Formula	Symmetry	Functional	Remark	Mean magnitude of the group velocity on the Fermi surface [10⁵ m/s]
ZrAuCuSn	F-43m	rMS-RPBEl	doubtful	4.504
rhombohedral GaPtCaBa	R3m, #160	PBEsol	doubtful	3.204
MgCdZn2	Cmmm	LDA	doubtful	11.70
γ-CuTi-type AgTi	-	HSE06	doubtful	5.520